Computed values

crystal  case  functional  remark  result
clean (0001) surface of cobalt  Cl atom (bonded to Hf, and to Co of the surface; one of 2 alike) of intact adsorbed HfCl4, coverage 1.19 per nm²  r²SCAN ΔSCF on r²SCAN+rVV10 geometries  not checked against measurements  core-level Cl 2p3/2 binding-energy shift (relative to Cl bonded to Hf in gaseous HfCl4, after adding the adsorbate-free surface's work function) -2.56 eV; initial-state part of the Cl 2p3/2 shift (relative to Cl bonded to Hf in gaseous HfCl4, after adding the adsorbate-free surface's work function) -0.06 eV; final-state (screening) part of the Cl 2p3/2 shift (relative to Cl bonded to Hf in gaseous HfCl4, after adding the adsorbate-free surface's work function) -2.50 eV
amorphous Ga2O3  Ga atom (bonded to 4 O at 1.79 to 1.97 Å), defect-free, quenched sample 2  r²SCAN with semicore states  such values missed their lab check; a learned potential made the glass  quadrupole coupling C_Q of ⁷¹Ga 37.5 MHz
Si(100)-(2×1):Cl with one Cl on each dimer atom  etch step (*Si)GeCl3 + *Si-Cl → *Si-*Si + GeCl4(g), where the two that stay were already bonded before the step (GeCl4 leaving, with a neighbour's Cl; once the site has reacted with 2 Cl2; Ge in place of the reacting Si atom), 1.18 nm² cell  r²SCAN+rVV10  includes the strain of a crowded layer  zero-point correction to the activation barrier (from an intermediate) -0.02 eV; zero-point correction to the reaction energy (to the separated products) -0.04 eV
La<sub>2</sub>O<sub>3</sub> in the amorphous state  -  r²SCAN on r²SCAN+rVV10 cells  a learned potential made the glass  calculated gap with tail states 3.78 eV
Cl-terminated m-HfO<sub>2</sub>(-111) (9.2 Cl nm⁻²)  reaction Hf* + 4 Cl* + 2 PEt3(g) → Hf vacancy + HfCl4(PEt3)2(g) at a top Hf atom (originally bonded to 4 O and 3 Cl), 1.31 nm² cell  HSE06-D3(BJ)//r²SCAN+rVV10  not checked against measurements; includes the strain of a crowded layer; may include a rearrangement of the surface  overall reaction energy per atom removed -0.37 eV
underdense amorphous InGaZnO<sub>4</sub> of density 4.75 g/cm³  Ga atom (neighbours O at 1.82, 1.88 and 1.91 Å; H at 1.55 Å; nearest metal Zn at 2.96 Å; 1.55 Å from the defect) at an O vacancy holding one H (charge -1; as H on metal; the missing O was bonded to 2 In and 1 Ga; nearest metals Ga at 1.7 Å, In at 2.6 Å, Ga at 3.2 Å, Zn at 3.3 Å and In at 3.5 Å)  r2SCAN meta-GGA  not checked against measurements; a learned potential made the glass; it may ionize in a larger cell; metals trap two of the electrons, and in HSE06 such forms are almost never as stable as charge +1; without the cell's charged background, about 0.2 eV higher per unit of positive charge; with the core hole its sign may differ  initial-state Ga 1s binding-energy shift (relative to its element's mean in the defect-free film) 0.05 eV; initial-state Ga 1s binding-energy shift (relative to the same atom without the defect) 0.05 eV
gas-phase dissociative ionization e⁻ + NEtMe → CH3NCHCH3 + H⁺ + 2 e⁻  parent molecule: ethylmethylaminyl radical  B2GP-PLYP-D3(BJ)//ωB97X-D3(BJ)  not checked against measurements  thermochemical threshold energy at 0 K 14.77 eV
Ga-Zn-O in the amorphous phase (Ga:Zn at. ratio 1:5)  O atom (bonded to 3 Zn; to 5 Zn without the defect; 3.90 Å from the defect) at interstitial H (charge +1; as a hydroxyl; nearest metals Zn at 2.3 Å, Zn at 2.4 Å, Zn at 2.5 Å, Zn at 2.7 Å and Zn at 3.0 Å)  LAK on r²SCAN geometries  such values missed their lab check; a learned potential made the glass; the sign means little, as η is near 1  quadrupole coupling C_Q of ¹⁷O -2.32 MHz
SiH3(NMe2) adsorbed on bare rutile SnO2(110)  coverage 0.78 per nm², intact  r²SCAN+rVV10  not checked against measurements; depends on the slab's thickness; at best metastable, as a reacted form is lower in r2SCAN+rVV10  adsorption energy (negative if bound) -1.96 eV
amorphous Ta<sub>2</sub>O<sub>5</sub> with 4.7 OH/nm²  reaction O-H* + Hf(MeCp)2Me(OMe) → O-Hf(MeCp)2(OMe)* + CH4 (Hf(MeCp)2Me(OMe) = methoxo(methyl)bis(methylcyclopentadienyl)hafnium), 1.27 nm² cell  optB88-vdW//r²SCAN+rVV10  r2SCAN+rVV10 missed its lab check on barriers; one patch of a glass that a learned potential made; the adsorbed molecule has a nearly broken bond; the slab has a lower form  activation barrier (from the adsorbed state) 0.59 eV
a shorted capacitor of tetragonal (P4mm) PbTiO3 (001) between Pd(001) electrodes  17 cation planes thick, ending in PbO, fcc Pd strained to fit the film, abrupt single-domain model  r²SCAN+rVV10  not checked against measurements  out-of-plane electric field in the film (negative if it opposes the polarization) -2.4 MV/cm
amorphous SiO2 with 4.1 OH per nm²  reaction O-H* + MoF6 → O-MoF5* + HF at a full inhibitor layer of bis(dimethylamino)dimethylsilane (bound by SiMe2(NMe2)2 + H* → SiC4H12N* + C2H7N; 2.1 per nm²), less one molecule per cell,, 1.45 nm² cell  r²SCAN+rVV10  not checked against measurements; one patch of a glass that a learned potential made; the reference layer relaxed to a lower form; the slab has a lower form  transition-state energy (relative to the separated reactants) 0.44 eV; reaction energy (from the separated reactants to the adsorbed products) -0.29 eV; reaction energy (from the separated reactants to the separated products) 0.07 eV